DFT results

Co3Al(110) (Fm-3m, no. 225) by RPBE → oxygen adsorption energy calculated with the RPBE functional -0.26 eV, nitrogen adsorption energy calculated with the RPBE functional -0.27 eV, difference in energy of adsorption (N minus O) at the GGA-RPBE level -0.018 eV
Er3Mn2Co7 (R-3m), (0001) surface by RPBE → oxygen adsorption energy calculated with the RPBE functional -1.32 eV, carbon adsorption energy calculated with the RPBE functional 0.89 eV, difference in energy of adsorption (C minus O) at the GGA-RPBE level 2.209 eV
Sm2GaGe(10-1) (P21/m, no. 11) by RPBE → oxygen adsorption energy calculated with the RPBE functional -1.22 eV, energy of adsorption of CO (GGA-RPBE) -0.85 eV, RPBE adsorption energy of O relative to that of CO -0.37 eV
SrCd2As2(10-11) (P-3m1, no. 164) by RPBE (remark: relaxed again to a volume 8% larger than its try's) → oxygen adsorption energy calculated with the RPBE functional 0.59 eV, energy of adsorption of CO (GGA-RPBE) -0.18 eV, RPBE adsorption energy of O relative to that of CO 0.77 eV
α-cobalt metal(0001) (P63/mmc, no. 194) by RPBE → oxygen adsorption energy calculated with the RPBE functional 0.04 eV, energy of adsorption of CO (GGA-RPBE) -1.34 eV, RPBE adsorption energy of O relative to that of CO 1.38 eV
Zr2Ir6B (Fm-3m), (111) surface, slab: large by RPBE → oxygen adsorption energy calculated with the RPBE functional -0.21 eV
PbCu3O6(10-1) (C2/m, no. 12) by RPBE (remark: relaxed again to a c axis 14% longer than its try's) → oxygen adsorption energy calculated with the RPBE functional 3.18 eV
Fe5Ge(0001) (P-3m1, no. 164) by RPBE → oxygen adsorption energy calculated with the RPBE functional -0.169 eV